formula & case & theory & remark & Cl 2p3/2 binding energy (referenced to the Fermi level, calibrated to one measured line) [eV] \\
\hline
Ir(111) (clean surface) & Cl atom (in Cl3Si; bonded to Si; one of 2 alike) of reacted Si2Cl6 (split into Cl2Si (on Ir), Cl3Si (on Ir) and Cl (on Ir)), coverage 0.98 per nm² & r2SCAN ΔSCF on r2SCAN+rVV10 geometries & its lab check passed, but had no case like this; other products may be lower & 198.88 \\